{"formula": "uncovered (111) face of palladium", "case": "Xe atom (bonded to Pd of the surface) of reacted XeF2 (split into Xe (on Pd) and 2 × F (on Pd)), θ = 0.95 nm⁻²", "xc": "r2SCAN ΔSCF on r2SCAN+rVV10 geometries", "remark": "its lab check passed, but had no case like this; other products may be lower", "core-level Xe 3d5/2 binding energy (from the Fermi level, calibrated to one measured line) [eV]": 669.62}